Calculated properties

Crystal, Space group, Method, Result
monoclinic YMg3Pt, P2_1/m, DFT-r2SCAN, energy width ΔE of the hyperbolic window 0.00 eV; mean interband ε″ (800–2500 nm) 45
CmBO3, Pnma, DFT-r2SCAN, O 2p orbital occupancy per atom 4.8; mean energy of the filled oxygen 2p states measured from the valence band edge -3.64 eV
tetragonal Ti2Ni3Zn, P4/mmm, DFT-r2SCAN, interband part of Im ε(ω) at a photon energy of 3 eV 21; interband part of Im ε(ω) at a photon energy of 5 eV 8.7
tetragonal Y2Rh3CuGe4, P-4m2, DFT-r2SCAN, bare Drude plasma energy 4.40 eV; lowest bare plasma energy over all polarisations 3.14 eV; lowest-energy plasmon 16.76 eV; localised surface plasmon Q factor (−ε1/ε2) for 633 nm light 0.55; solar absorptance at zero transmittance 38 %; luminous transmittance T_lum for a 10 nm thin film 42 %
tetragonal Ba3Yb2O5Te, P4/mmm, DFT-r2SCAN, CBM effective mass 14.00 m_0
tetragonal MnRh5Pt2, I4/mmm, DFT-r2SCAN, partial DOS of Mn 3d states at EF per eV and Mn atom 0.58; partial DOS of Rh 4d states at EF per eV and Rh atom 1.29; partial DOS of Pt 5d states at EF per eV and Pt atom 1.01
tetragonal Ca2Zn4GaAl3, P-4m2, DFT-r2SCAN, L* (CIELAB colour) 81; color coordinate a* -3; CIE b* 4; chroma C* 5
monoclinic Hg2Sn3S8, C2/m, r2SCAN+rVV10 shifted to the HSE06 gap, "theoretical absorption onset relative to the band gap 0.36 eV; direct absorption onset at α = 10 μm⁻¹ 2.92 eV; linear absorption coefficient (direct transitions, 589 nm) 2.3 per μm; maximum theoretical PV efficiency for a 0.5-micrometer-thick absorber (direct absorption only) 21.2 %"